[DFT (PBEsol)] LiO2Cl, S substituting for Cl in a sheet, 1 in 8: ΔE_sub = -2.44 eV
[WC] CdHgMg2Te4 in No. 156, gallium-on-mercury substitution, 1 in 4 (remark: doubtful: the moment doesn't fit the electron count, so bands are partly filled on this k-mesh): total spin magnetic moment of the cell = 0.556 Bohr magnetons, largest on-site spin moment = 0.120 Bohr magnetons
[DFT (r2SCAN)] Cr3Rh4 in I4/mmm, (100) surface, 3.9 Å film: density of electronic states g(E) within roughly 0.2 eV on either side of the Fermi level = 1.429 states/eV per atom
[vdW-DF3-opt2] Ba2Bi2Zn in No. 15, sulfur-on-bismuth substitution, 1 in 12: computed max. energy gap near EF = 0.211 eV, computed energy gap between occupied and unoccupied states = 0.000 eV
[PET-OMAD-S (machine-learned potential)] CaCu2O4Sr in No. 139: G_VRH = 67.88 GPa, VRH-averaged elastic modulus E = 172.9 GPa, E_mix (ref. SrCuO2 and CaCuO2, both P4/mmm) = 15.69 meV per atom, ν (Hill average) = 0.274, polycrystalline longitudinal sound velocity = 6.353 km/s, speed of sound (shear waves, polycrystal) = 3.545 km/s
[DFT (r2SCAN)] FeCoPdNi in P4mm, (110) surface, 5.4 Å film (remark: doubtful: it includes the strain energy of another functional's geometry): surface energy = 1.96 J/m^2
[PET-MAD-S 1.6 (machine-learned potential)] Ga4Pd3Y in No. 123: formation enthalpy = -0.64 eV/atom
[DFT (r2SCAN)] Co2CrTi in No. 123, neutral cobalt antisite on the titanium site, 32-atom cell (remark: doubtful): mean outward relaxation of the nearest neighbours around the defect = -0.052 Å, maximum displacement of a host atom from its unrelaxed position = 0.055 Å
[PET-OMat-S (machine-learned potential)] Sr3IrC3P2N in Pm: atomic volume = 21.9 Å³ per atom
[DFT (r2SCAN)] AlRh8 in No. 139, (110) facet, 5.7 Å film: surface energy = 2.36 J/m^2
[rev-vdW-DF2] Nb2S7TeW2 in No. 156, scandium-on-tungsten substitution (site 2 of 2), 1 in 6 (remark: doubtful: it includes the strain energy of another functional's geometry): ΔE_sub = -1.16 eV
[r2SCAN+SOC] AuPt12Sb3 in No. 123, neutral platinum vacancy defect (site 1 of 5), 32-atom cell, from the pure elements: formation enthalpy = 0.89 eV